Calculated properties

formula	space group	system	theory	remark	E_form [eV]
V2MoMn	P4/mmm	neutral Mo-on-Mn antisite, 32-atom cell, from the pure elements	PBEsol	-	0.32
YScCu	I4mm	V_Sc⁰, vs. pure elements, 27 atoms/cell	HSE06	doubtful: it includes the strain energy of another functional's geometry	1.60
LaPd₂GaGe	P4/nmm	Cᵢ⁰, vs. pure elements, 30 atoms/cell	MS-B86bl	doubtful: it includes the strain energy of another functional's geometry	2.43
La₂O	P4/mmm	Hᵢ⁰, in the lanthanum-rich limit, using a cell of 24 atoms	r2SCAN+rVV10	-	-0.79
Hf₂TiTe₆	R-3	Hf_Ti⁰, vs. pure elements, 36 atoms/cell	rVV10	-	-0.38
PtSnNb2S8	-	neutral S vacancy (site 1 of 8) in a sheet, 36-atom cell, from the pure elements	r²SCAN	-	1.69
Ta7WC4	Pm	neutral Ta vacancy (site 3 of 7), 24-atom cell, from the pure elements	HSE06	doubtful: it includes the strain energy of another functional's geometry	5.76
BaP2O4H4	P2/c	neutral Ba vacancy, 44-atom cell, from the pure elements	LDA	doubtful: it includes the strain energy of another functional's geometry	11.28
CsRbMg2Bi2	P4mm	neutral Bi vacancy (site 2 of 2), 48-atom cell, from the pure elements	r²SCAN	-	3.44
Cs₃Rb₂CuSb₂	R-3m	V_Cs⁰ (next to 2 Cs, 6 Rb and 6 Sb), vs. pure elements, 32 atoms/cell	r2SCAN+rVV10	doubtful: it includes the strain energy of another functional's geometry	1.13
In7N2PAs4	Imm2	neutral P-on-In antisite (site 1 of 7), 28-atom cell, from the pure elements	r2SCAN+D3(BJ)-ATM	-	0.70
La₃AuAl₃	C2/m	V_La⁰ (next to 6 Al, 2 Au and 3 La), vs. pure elements, 42 atoms/cell	PBEsol	-	2.12
TiMo₃S₆Se₂	Pmm2	V_Se⁰, vs. pure elements, 48 atoms/cell	rVV10	-	2.63
Sc₈Se₃S₄	C2/m	V_Sc⁰ (next to 3 S and 2 Se), vs. pure elements, 30 atoms/cell	PBEsol	-	1.40
Zr₄TaNb₃N₈	Amm2	Oᵢ⁰, vs. pure elements, 32 atoms/cell	optPBE-vdW	doubtful: it includes the strain energy of another functional's geometry	-0.07
HfSnO₄	Pmmm	V_Hf⁰ (site 2 of 2), vs. pure elements, 24 atoms/cell	r2SCAN-L	doubtful: it includes the strain energy of another functional's geometry	17.92